DFT results

crystal & case & theory & remark & result \\
\hline
pristine Cu(111) & Cl atom (bonded to 3 Cu of the surface) of the adsorbed product of the step MoCl5 → MoCl4* + Cl*, areal coverage of 1.14 per square nanometer & r²SCAN ΔSCF on r²SCAN+rVV10 geometries & its lab check passed, but had no case like this; the product may have lower forms & Cl 2p3/2 BE (vs. E$_{F}$, one-point calibration to experiment) 198.29 eV \\
clean (110)-oriented NiAl surface & Cl atom (in Cl2HSi; bonded to Si; one of 2 alike) of reacted SiHCl3 (split into Cl2HSi (on Ni) and Cl (on Al and Ni)), areal coverage of 1.08 per square nanometer & PBEsol ΔSCF on r²SCAN+rVV10 geometries & its lab check passed, but had no case like this; other products may be lower & Cl 2p3/2 BE (vs. E$_{F}$, one-point calibration to experiment) 199.15 eV \\
Ru(0001), with a quarter layer of O in hcp hollows (2×2) & Cl atom (bonded to In) of intact adsorbed InCl3, coverage 0.99 per nm² & PBEsol ΔSCF on r²SCAN+rVV10 geometries & its lab check passed, but had no case like this; partly dissociated, with a bond stretched by over 18%; at best metastable, as a reacted form is lower & Cl 2p3/2 BE (vs. E$_{F}$, one-point calibration to experiment) 197.89 eV \\
bare amorphous InGaZnO4 & Cl atom (bonded to Zn, and to In of the surface) of intact adsorbed ZnCl2, coverage 0.86 per nm² & r²SCAN ΔSCF on r²SCAN+rVV10 geometries & its lab check passed, but had no case like this; one small patch, and a learned potential made the glass & Cl 2p3/2 XPS peak position on a binding-energy scale zeroed at the adsorbate-free surface's vacuum level and calibrated with one measured line 204.57 eV \\
amorphous SiO2 with 4.1 OH per nm² & Cl atom (in Cl2Ta; bonded to Ta; accepting an H bond from O) of the adsorbed product of the step O-H* + (O)2TaCl3* → (O)3TaCl2* + HCl (earlier: TaCl5 binds at O-H and loses Cl as HCl, then the grafted group loses Cl as HCl to another O-H), coverage 0.69 per nm² & PBEsol ΔSCF on r²SCAN+rVV10 geometries & its lab check passed, but had no case like this; one small patch, and a learned potential made the glass; the surface is metastable, as it has a lower form; the product may have lower forms & Cl 2p3/2 XPS peak position on a binding-energy scale zeroed at the adsorbate-free surface's vacuum level and calibrated with one measured line 204.94 eV \\
β-Si$_{3}$N$_{4}$(0001) (6.0 NH$_{2}$/nm², 6.0 NH/nm²) & Cl atom (bonded to Ta) of intact adsorbed TaCl5, areal coverage of 0.67 per square nanometer & r²SCAN ΔSCF on r²SCAN+rVV10 geometries & its lab check passed, but had no case like this; a bond of the surface opens & Cl 2p3/2 XPS peak position on a binding-energy scale zeroed at the adsorbate-free surface's vacuum level and calibrated with one measured line 201.44 eV \\
bare cubic TaN(100), distorted & Cl atom (bonded to Al, and to Ta of the surface; one of 2 alike) of intact adsorbed AlCl3, coverage 0.65 per nm² & RPBE ΔSCF on r²SCAN+rVV10 geometries & its lab check passed, but had no case like this; the thin slab distorts; the surface is metastable, as it has a lower form; the slab is probably too thin, so it may be 0.4 eV off & Cl 2p3/2 BE (vs. E$_{F}$, one-point calibration to experiment) 200.47 eV \\
pristine NiSi(010) in the Pnma setting with b as the smallest lattice parameter & Cl atom (bonded to Si of the surface) of adsorbed atomic Cl, areal coverage of 0.89 per square nanometer & RPBE ΔSCF on r²SCAN+rVV10 geometries & its lab check passed, but had no case like this; the thin slab distorts; the surface is metastable, as it has a lower form & Cl 2p3/2 BE (vs. E$_{F}$, one-point calibration to experiment) 198.67 eV \\
clean Si(100)-p(2×2) with buckled dimers & Cl atom (in C2H6ClSi; bonded to Si) of reacted SiMe2Cl2 (split into C2H6ClSi (on Si) and Cl (on Si)), areal coverage of 0.85 per square nanometer & PBEsol ΔSCF on r²SCAN+rVV10 geometries & its lab check passed, but had no case like this; other products may be lower & Cl 2p3/2 XPS peak position on a binding-energy scale zeroed at the adsorbate-free surface's vacuum level and calibrated with one measured line 204.33 eV \\
Al$_{2}$O$_{3}$ (amorphous, 7.2 surface F per nm²) & Cl atom (bonded to Ti, and to Al of the surface; Cl-Ti 2.37 Å, Cl-surface Al 2.51 Å) of intact adsorbed TiCl4, areal coverage of 0.90 per square nanometer & PBEsol ΔSCF on r²SCAN+rVV10 geometries & its lab check passed, but had no case like this; one small patch, and a learned potential made the glass; the surface is metastable, as it has a lower form; partly dissociated, with a bond stretched by over 18%; a bond of the surface opens & Cl 2p3/2 XPS peak position on a binding-energy scale zeroed at the adsorbate-free surface's vacuum level and calibrated with one measured line 205.08 eV \\
Ir(111) surface with a 1/4 ML (2×2) oxygen overlayer in fcc hollow sites & Cl atom (in Cl4Ta; bonded to Ta) of reacted TaCl5 (split into Cl4Ta (on Ir and O) and Cl (on Ir)), areal coverage of 0.98 per square nanometer & PBEsol ΔSCF on r²SCAN+rVV10 geometries & its lab check passed, but had no case like this; other products may be lower & Cl 2p3/2 BE (vs. E$_{F}$, one-point calibration to experiment) 198.04 eV \\
pristine Rh(111) & Cl atom (in Cl3Si; bonded to Si, and to Rh of the surface; one of 2 alike) of reacted SiCl4 (split into Cl3Si (on Rh) and Cl (on Rh)), areal coverage of 1.01 per square nanometer & r²SCAN ΔSCF on r²SCAN+rVV10 geometries & its lab check passed, but had no case like this; other products may be lower & Cl 2p3/2 BE (vs. E$_{F}$, one-point calibration to experiment) 199.09 eV \\
OH-terminated amorphous HfO$_{2}$ (6.7 OH nm⁻²) & Cl atom (bonded to Mo; accepting an H bond from O) of intact adsorbed MoOCl4, areal coverage of 0.84 per square nanometer & PBEsol ΔSCF on r²SCAN+rVV10 geometries & its lab check passed, but had no case like this; one small patch, and a learned potential made the glass; at best metastable, as a reacted form is lower; a bond of the surface opens & Cl 2p3/2 XPS peak position on a binding-energy scale zeroed at the adsorbate-free surface's vacuum level and calibrated with one measured line 202.70 eV \\
clean m-ZrO$_{2}$($\bar{1}$11) & Cl atom (in AlCl2; bonded to Al, and to Zr of the surface) of reacted AlCl3 (split into AlCl2 (on O and Zr) and Cl (on Zr)), areal coverage of 0.75 per square nanometer & HSE06 ΔSCF on r²SCAN+rVV10 geometries & its lab check passed, but had no case like this; other products may be lower & Cl 2p3/2 XPS peak position on a binding-energy scale zeroed at the adsorbate-free surface's vacuum level and calibrated with one measured line 204.31 eV \\
dimerized (100) surface of Si$_{0.5}$Ge$_{0.5}$ with (2×1) periodicity and one hydrogen atom adsorbed on each dimer atom & Cl atom (in ClH2Si; bonded to Si) of the adsorbed product of the step Si-H* + SiH2Cl2 → Si-SiH2Cl* + HCl, areal coverage of 0.82 per square nanometer & HSE06 ΔSCF on r²SCAN+rVV10 geometries & its lab check passed, but had no case like this; one random arrangement of the alloy; the product may have lower forms & Cl 2p3/2 XPS peak position on a binding-energy scale zeroed at the adsorbate-free surface's vacuum level and calibrated with one measured line 204.23 eV \\
clean (110)-oriented RuAl surface & Cl atom (bonded to Si; one of 2 alike) of intact adsorbed SiCl4, areal coverage of 1.00 per square nanometer & RPBE ΔSCF on r²SCAN+rVV10 geometries & its lab check passed, but had no case like this; at best metastable, as a reacted form is lower; a charge-transfer final state, so the main line may lie higher & Cl 2p3/2 BE (vs. E$_{F}$, one-point calibration to experiment) 200.69 eV \\